Computed values

At the r²SCAN level, La2RuIrGe4 [Amm2] shows a L* of 73, an a* value of 1, a CIELAB b* of 6 and a C*ab of 6.
According to r²SCAN+U, Mn2ZnCuBa2F14 [C2/c] has a formation energy of -3.06 eV per atom.
According to r²SCAN+rVV10, TbBiBr6 [C2] has a hole effective mass at 3° from the a* axis of 1.3 m₀, an effective hole mass along a direction tilted 3° from the c axis of 2.4 m₀ and a hole effective mass along the b axis of 3.0 m₀.
According to r²SCAN+U, CrSr3Sb2O9 [P-3m1] has a number of 3d electrons per chromium atom in filled states of 4.1, a centre of gravity of the occupied Cr 3d states with respect to the Fermi energy of -3.92 eV, a number of 5s electrons per antimony atom in filled states of 0.8, a centre of gravity of the occupied Sb 5s states with respect to the Fermi energy of -9.61 eV, a number of 5p electrons per antimony atom in filled states of 1.1 and a centre of gravity of the occupied Sb 5p states with respect to the Fermi energy of -7.72 eV.